Simulation summary

HfZr6In (space group P4/mmm), neutral Zr vacancy (next to 4 In and 8 Zr), 32-atom cell, from the pure elements / DFT (PBEsol) / formation energy 1.85 eV
Ba2AgGa4Ge3 (space group #115), neutral interstitial Ga, 30 atoms per supercell, pure elements as reference / MS-B86bl (remark: doubtful: it includes the strain energy of another functional's geometry) / formation energy 1.30 eV
HgZnSeTe (space group #160), neutral Hg monovacancy (next to 3 Se and 1 Te), 32 atoms per supercell, pure elements as reference / r2SCAN meta-GGA / formation energy 2.01 eV
BaPd4SnP2 (space group #123), neutral P antisite on the Pd site, 32 atoms per supercell, pure elements as reference / DFT (PBEsol) / formation energy 0.77 eV
La2ZnGa2 (space group #12), neutral interstitial H atom, 30 atoms per supercell, pure elements as reference / PET-OMAD-S (machine-learned potential) / formation energy -0.71 eV
Ta3Nb5As3P5 (space group Cm), neutral Nb vacancy (next to 4 As and 2 P), 32-atom cell, from the pure elements / HSE06 hybrid DFT (remark: doubtful: it includes the strain energy of another functional's geometry) / formation energy 4.47 eV
tetragonal SrNbO3, neutral interstitial H atom, 30 atoms per supercell, pure elements as reference / optB88-vdW (remark: doubtful: it includes the strain energy of another functional's geometry) / formation energy 1.13 eV
WMo3S6Te2 (space group #6), neutral interstitial H atom, 24 atoms per supercell, pure elements as reference / PET-OMAD-S (machine-learned potential) (remark: doubtful: it includes the strain energy of another functional's geometry) / formation energy 0.65 eV
Ba2Sr7 (space group #162), neutral Ba antisite on the Sr site (next to 6 Ba and 6 Sr), 27-atom supercell, Ba-rich conditions / r2SCAN meta-GGA / formation energy 0.09 eV
Ba2FeNbO6 (space group Fm-3m), neutral Nb vacancy, 40-atom cell, from the pure elements / DFT (PBEsol) (remark: not the ground state) / formation energy 8.58 eV
Li2CuAs (space group #164), neutral Cu monovacancy, 32 atoms per supercell, pure elements as reference / HSE06 hybrid DFT (remark: doubtful: it includes the strain energy of another functional's geometry) / formation energy 0.61 eV
Ti8C2N3 (space group #12), neutral N monovacancy (site 2 of 2), 26 atoms per supercell, pure elements as reference / PET-MAD-S 1.6 (machine-learned potential) / formation energy 5.01 eV
CrNiGe (space group #63), neutral Ni monovacancy, 24 atoms per supercell, pure elements as reference / r2SCAN meta-GGA (remark: doubtful: it includes the strain energy of another functional's geometry) / formation energy 0.54 eV
CaSc2Zn9 (space group C2/m), neutral Zn-on-Sc antisite, 36-atom cell, from the pure elements / vdW-DF2 (remark: doubtful: it includes the strain energy of another functional's geometry) / formation energy 0.64 eV
stishovite (SiO2) (space group #136), neutral O monovacancy, 24-atom supercell, O-rich conditions / PBEsol+D3(BJ) (remark: doubtful: it includes the strain energy of another functional's geometry) / formation energy 6.71 eV
W3Ge (space group Pm-3n), neutral H interstitial, 32-atom cell, W-rich / HSE06 hybrid DFT (remark: doubtful: it includes the strain energy of another functional's geometry) / formation energy 1.36 eV